DFT results

At the DFT-PBEsol level, the (110) face of tetragonal Sc<sub>2</sub>NiAl (P4/mmm) (6.8 Å film) shows a D(E) averaged from about 0.2 eV below to about 0.2 eV above E<sub>F</sub> of 0.909 states/eV per atom.

At the DFT-HSE06 level, the point defect Cl<sub>Te</sub> in trigonal Zr<sub>6</sub>RuTe<sub>2</sub> (P31m) (1 in 6) shows a D(E) averaged from about 0.4 eV below to about 0.4 eV above E<sub>F</sub> of 0.565 states/eV per atom.

At the DFT-r2SCAN level, the point defect Vac<sub>V</sub><sup>0</sup> in rhombohedral Nb<sub>2</sub>VWC<sub>3</sub> (R3m) (28-atom cell, from the pure elements) shows an E<sub>form</sub> of 3.76 eV.

At the SevenNet-0 (machine-learned potential) level, orthorhombic Ti<sub>2</sub>CoNi (Amm2) (remark: doubtful: the cell and its end members may not have kept one structure) shows an energy of mixing ΔE<sub>mix</sub> (reference states: TiCo and TiNi, both in space group Cmcm) of 6.393 meV per atom.

At the MS0 level, the (110) face of orthorhombic CaPtAl<sub>4</sub> (Cmcm) (4.0 Å film) shows an electron work function of 3.75 eV.

At the DFT-HSE06 level, the point defect Cd<sub>Ga</sub><sup>0</sup> in monoclinic CuCd<sub>2</sub>GaS<sub>4</sub> (Cm) (32-atom cell) (remark: doubtful) shows a total spin magnetic moment of the cell of 1 μ_B.

At the DFT-PBEsol level, the (001) surface of Mo3Pd2N (P4132) (6.8 Å film) shows an electron work function of 4.49 eV.

At the PBEsol+DMFT level, cubic CrRuIrGa (F-43m) (remark: not the ground state) shows a largest lasting magnetic moment of any d shell in the paramagnetic regime of 2.436 μ_B and a max. instantaneous d moment of 2.861 μ_B.